According to r²SCAN+U, VAlO₃ (P2₁/m) (T/K = 300) has a grain-interior phonon thermal conductivity parallel to a at 100 nm grain size of 12 W m⁻¹ K⁻¹, a lattice contribution to the thermal conductivity along b within one grain of size 100 nm of 20 W m⁻¹ K⁻¹ and a phonon thermal conductivity in the c direction inside one 100 nm grain of 11 W m⁻¹ K⁻¹.

According to r²SCAN, AmLi₃Sb₂ (P3̄m1) (T/K = 300) (remark: metallic, and in good metals electrons carry most of the heat; the lattice part leaves out scattering by electrons, so may be too high) has a grain-interior phonon thermal conductivity parallel to a at 100 nm grain size of 2.9 W m⁻¹ K⁻¹, a lattice contribution to the thermal conductivity along b within one grain of size 100 nm of 2.9 W m⁻¹ K⁻¹ and a phonon thermal conductivity in the c direction inside one 100 nm grain of 2.0 W m⁻¹ K⁻¹.

According to r²SCAN+U, MnP₂O₆ (C2/c) (T/K = 300) has a grain-interior phonon thermal conductivity parallel to a at 100 nm grain size of 2.1 W m⁻¹ K⁻¹, a lattice contribution to the thermal conductivity along b within one grain of size 100 nm of 2.0 W m⁻¹ K⁻¹ and a phonon thermal conductivity in the c direction inside one 100 nm grain of 6.7 W m⁻¹ K⁻¹.

At the r²SCAN+U+rVV10 level, O1-NiO₂ (P3̄m1) (T/K = 300) shows a grain-interior phonon thermal conductivity parallel to a at 100 nm grain size of 140 W m⁻¹ K⁻¹, a lattice contribution to the thermal conductivity along b within one grain of size 100 nm of 140 W m⁻¹ K⁻¹ and a phonon thermal conductivity in the c direction inside one 100 nm grain of 2.2 W m⁻¹ K⁻¹.